We ran rev-vdW-DF2 on a 5-monolayer-thick MoS2 film stacked AbA/BcB/AbA/CaC/AcA from bottom to top (sites lettered from the bottom, anions in capitals) (remark: not checked against measurements) and found that its valence band maximum relative to the vacuum above is -5.451 eV and its conduction band minimum relative to the vacuum above is -4.545 eV.
When the AbA-BaB-AbA polytype of 3-layer WS2 (sites lettered from the bottom, anions in capitals) is calculated with rev-vdW-DF2 (remark: not checked against measurements), the valence band maximum relative to the vacuum above is -5.444 eV and the conduction band minimum relative to the vacuum above is -4.251 eV.
We ran rev-vdW-DF2 with spin-orbit coupling on 3L-WSe2 in the AbA-BcB-CbC configuration (sites lettered from the bottom, anions in capitals) (remark: not checked against measurements) and found that its valence band maximum relative to the vacuum above (at K) is -5.093 eV, its share of the valence band maximum on layer 1 from the bottom is 0.00 %, its share of the valence band maximum on layer 2 from the bottom is 2 %, its share of the valence band maximum on layer 3 from the bottom is 98 %, its conduction band minimum relative to the vacuum above (at 0.56 of the way from Γ to K) is -4.065 eV and its share of the conduction band minimum on layer 1 from the bottom is 41 %.
When the AbA CaC AbA configuration of a MoSe2/WSe2/MoSe2 heterostack (bottom → top) (sites lettered from the bottom, anions in capitals, strained to a common lattice) is calculated with r²SCAN+rVV10 (remark: not checked against measurements), the valence band maximum relative to the vacuum above (at Γ) is -5.226 eV, the share of the valence band maximum on layer 1 from the bottom is 19 %, the share of the valence band maximum on layer 2 from the bottom is 63 %, the share of the valence band maximum on layer 3 from the bottom is 19 %, the conduction band minimum relative to the vacuum above (at K) is -4.007 eV and the share of the conduction band minimum on layer 1 from the bottom is 50 %.
When a 5-layer stack of BN in Ab Ca Ab Ca Ac stacking (sites lettered from the bottom, anions in capitals) is calculated with HSE06 on r²SCAN+rVV10 geometries (remark: not checked against measurements), the valence band maximum relative to the vacuum above (at 0.95 of the way from Γ to K) is -6.626 eV, the share of the valence band maximum on layer 1 from the bottom is 0.00 %, the share of the valence band maximum on layer 2 from the bottom is 0.00 %, the share of the valence band maximum on layer 3 from the bottom is 1 %, the share of the valence band maximum on layer 4 from the bottom is 38 % and the share of the valence band maximum on layer 5 from the bottom is 61 %.